Simulation summary

| crystal | space group | system | theory | mean distance from Hf to its 6 nearest neighbours [Å] | mean distance from Zr to its 6 nearest neighbours [Å] |
|---|---|---|---|---|---|
| Ge<sub>2</sub>HfZrO<sub>6</sub> | Pm | 1 + 1 superlattice | HSE06 hybrid DFT | 2.098 | 2.118 |